- TaPt₂Ag (space group I4/mmm): PET-OMat-S (machine-learned potential) (remark: without LO-TO splitting) highest phonon wavenumber at q = 0 (without LO–TO splitting) 188 1/cm
- Ti₂InAlC (space group P4/mmm): PBEsol (remark: without LO-TO splitting) highest phonon wavenumber at q = 0 (without LO–TO splitting) 743 1/cm
- CrB₂ (chromium diboride) (space group R3̄m), on the lattice of MoB2: HSE06 (remark: without LO-TO splitting) highest phonon wavenumber at q = 0 (without LO–TO splitting) 890 1/cm
- CdSiPAs (space group I212121): PET-OMAD-S (machine-learned potential) (remark: without LO-TO splitting) highest phonon wavenumber at q = 0 (without LO–TO splitting) 455 1/cm